compound  space group  system  method  remark  E$_{vac}$ − E$_{F}$ [eV]
Np$_{2}$Rh$_{2}$In  No. 127  (100)-oriented surface, slab thickness = 11.2 Å  PBEsol+D3(BJ)-ATM  -  3.34
KNa$_{2}$Sb  -  (110) surface slab, ≈8 Å thick, Na → Ag substitution at the outermost Na sites  DFT-LDA  -  3.79
CaMgLaAg  No. 99  (110)-oriented surface, slab thickness = 10.6 Å  r2SCAN+SOC  -  3.02
NiBiTe  No. 31  (100)-oriented surface, slab thickness = 11.9 Å  MS-B86bl  -  4.41
Ni$_{7}$Cu$_{2}$  No. 189  (10-10)-oriented surface, slab thickness = 11.7 Å  r2SCAN meta-GGA  -  4.87
Nb$_{2}$MnSi$_{2}$  No. 127  (100)-oriented surface, slab thickness = 6.3 Å  r2SCAN+rVV10  not the ground state  4.12
WPtAu  No. 129  (110)-oriented surface, slab thickness = 9.8 Å  optB88-vdW  -  5.22
MgHf4Zn  P4/mmm  (101) surface, 12.2 Å film  HSE06 hybrid DFT  -  3.30
Sr6InAl  I4/mmm  (100) surface, 8.6 Å film  GGA-PBEsol  -  2.81
OsO2Cl2  -  I substituting for Cl in a sheet, 1 in 8  DFT-LDA  doubtful  7.07
Au$_{2}$Ga$_{5}$  No. 15  (001)-oriented surface, slab thickness = 12.3 Å  HSE06 hybrid DFT  -  4.32
V$_{3}$W$_{3}$Ge$_{2}$  No. 155  (10-10)-oriented surface, slab thickness = 7.9 Å  HSE06 hybrid DFT  -  4.27
RuAgCu$_{2}$  No. 156  (11-20)-oriented surface, slab thickness = 4.0 Å  BEEF-vdW  -  4.56
VWSn  No. 139  (101)-oriented surface, slab thickness = 9.4 Å  r2SCAN meta-GGA  -  3.93
Pd$_{3}$Ag$_{2}$Sn  No. 65  (010)-oriented surface, slab thickness = 6.1 Å  vdW-DF  -  4.32
Ti$_{2}$WAl  No. 123  (110)-oriented surface, slab thickness = 4.6 Å  r2SCAN meta-GGA  -  4.45